Computed values

CHCHCCHCH adsorbed on the Si-terminated NiSi2(111) surface
functional: RPBE//rev-vdW-DF2
remark: the same calculation in rev-vdW-DF2 missed its lab check
formation energy relative to CH4(g) and H2(g): 7.20 eV

[Cd(NO3)2(H2O)4] (solvent: water), pentagonal bipyramidal, singlet, ligand bound by 3 O; ligand, in any protonation state: nitrate
functional: B3LYP-D4/C-PCM with no outer waters
distance from the cadmium center to the ligand's closest coordinating oxygen: 2.443 Å
longest bond length from Cd to the ligand's O: 2.550 Å
r_min(Cd–O_water): 2.324 Å
maximum Cd–O(water) bond length: 2.355 Å

an isolated pair of neutral Nb and Os atoms, lowest electronic state found, head-on collision, by centre-of-mass energy
functional: scalar-relativistic Hartree-Fock
remark: not checked against measurements
r_min(E = 300 eV): 0.946 Å
r_min(E = 1000 eV): 0.715 Å
r_min(E = 3000 eV): 0.525 Å

gas-phase electron-impact dissociative ionization e + IrH(CO)2 → Ir(CO)2⁺ + H + 2e
functional: B2GP-PLYP-D3(BJ)//ωB97X-D3(BJ)
remark: not checked against measurements; a ground state's spin is unsure
reaction threshold energy from thermochemistry at 0 K: 11.29 eV

surface-hydroxylated α-Al2O3(0001) with bridge-bonded OH at an areal density of 15.3 nm⁻², band of the O-H stretch of OH bonded to two Al (the lower in wavenumber of 2 such; 2 modes per cell) at the reacting site before the step O-H* + HfCl4 → O-HfCl3* + HCl, 1.4 nm² cell
functional: DFT (PBEsol)
mean internuclear distance r of the bonds taking part in the stretch: 0.973 Å

atomic chlorine incorporated interstitially just below the (111)-oriented Cu surface, 2.0 Cl atoms/nm², most stable site 2.15 to 4.3 Å deep
functional: rev-vdW-DF2
remark: a whole plane shifted sideways, so it may depend on the slab's size; metastable, as a structure with a displaced host atom lies lower
maximum atomic displacement d_max in the host: 1.43 Å
host-lattice distortion energy E_dist: 3.67 eV

Cu_6 supported on β-Si3N4 (10-10) with 4.5 NH2 per nm² and 4.5 NH per nm², unreacted with the surface
functional: r2SCAN+rVV10
remark: this method missed its lab check; may include a change of the surface itself
energy of the heaped or upright form less the flat-lying form: -0.33 eV

Mn single atom on defective free-standing graphene with one C vacancy
functional: rev-vdW-DF2 on r2SCAN+rVV10 geometries
remark: not checked against measurements; leaving the opening costs more
through-plane migration barrier across the sheet from the landing site: 2.79 eV

surface reaction CHCHCHCCHCHO* + O* ⟶ CHCHCHCCHCO* + OH* on the Ir(111) slab
functional: rev-vdW-DF2
remark: this method missed its lab check
ETS − EIS, with the reactants adsorbed separately as the initial state: 1.67 eV

AlRu in Pm-3m, (100) surface, 17.9 Å slab, relaxed in the 1×1 cell, cut between atomic planes 1.49 Å apart, with Ru outermost on one side and Al on the other, on the side cut with Al outermost, for the Ru atom 1.22 Å below the outermost atom
functional: r2SCAN meta-GGA
remark: r2SCAN probably overstates the clean faces' magnetism
out-of-plane displacement Δz from the bulk site (positive outward): 0.05 Å
lateral displacement relative to the bulk-terminated position: 0.00 Å
partial charge from Bader analysis: -2.61 e
nearest Ru–Al separation: 2.437 Å
site-resolved magnetic moment: 0.00 μB

a-InGaO (In:Ga = 1:1), In atom (with a share of the trapped electrons; neighbours O at 2.07, 2.17, 2.26 and 2.37 Å; nearest metal Ga at 2.65 Å; 1.45 Å from the defect) at an O vacancy (charge 0; the missing O was bonded to 1 In and 3 Ga; nearest metals In at 1.5 Å, Ga at 1.6 Å, Ga at 2.7 Å, Ga at 2.7 Å and Ga at 3.1 Å)
functional: LAK on r2SCAN geometries
remark: such values missed their lab check, which had only other elements; a learned potential made the glass; includes a lasting rearrangement of the glass
nuclear quadrupole interaction constant C_Q(¹¹⁵In): -422 MHz
quadrupolar asymmetry parameter ηQ: 0.70

F⁻ formation from gaseous GaFBr2 by electron-induced ion-pair dissociation, leaving GaBr2⁺
functional: CCSD(T)//ωB97X-D3(BJ)
remark: not checked against measurements
reaction threshold energy from thermochemistry at 0 K: 9.67 eV

isolated neutral O–Na atom pair, lowest electronic state found, relative to the separate atoms
functional: scalar-relativistic PBE0
remark: not checked against measurements
interaction energy at a separation of 0.07 Å: 11403.7 eV
interaction energy at a separation of 0.1 Å: 6768.4 eV
interaction energy at a separation of 0.125 Å: 4746.6 eV
interaction energy at a separation of 0.15 Å: 3497.2 eV
interaction energy at a separation of 0.2 Å: 2114.4 eV
interaction energy at a separation of 0.25 Å: 1387.7 eV

wurtzite AlN with Sc on 25% of the cation sites, (0001) film at +3% biaxial strain, one quasi-random Al36Sc12N48 cell
functional: DFT-LDA
remark: not checked against measurements
√(C33^D/ρ): 8.53 km/s

a-GaZnO (Ga:Zn = 2:1), O atom (bonded to 3 Ga and 1 Zn; to 2 Ga and 1 Zn without the defect; 3.06 Å from the defect) at an O vacancy holding one H (charge -1; as H on metal; the missing O was bonded to 2 Ga and 2 Zn; nearest metals Ga at 1.1 Å, Ga at 1.7 Å, Zn at 2.5 Å, Ga at 3.2 Å and Zn at 3.4 Å)
functional: HSE06 on r2SCAN geometries
remark: such values missed their lab check; a learned potential made the glass; metals trap two of the electrons, and in HSE06 such forms are almost never as stable as charge +1; includes a lasting rearrangement of the glass
¹⁷O quadrupole coupling constant (C_Q): -2.61 MHz

a-InGaZnO (In:Ga:Zn = 5:1:6), O atom (neighbours Zn at 1.94 Å (which has 5 O), In at 2.04 Å (6 O), In at 2.18 Å (4 O); 3.98 Å from the defect) at an O vacancy (charge 0; the missing O was bonded to 2 In, 1 Ga and 1 Zn; nearest metals Ga at 1.6 Å, In at 1.8 Å, Zn at 2.3 Å, In at 2.7 Å and In at 3.5 Å)
functional: LAK ΔSCF on r2SCAN geometries
remark: not checked against measurements; a learned potential made the glass
O 1s binding energy relative to the average for oxygen in the defect-free film: -0.36 eV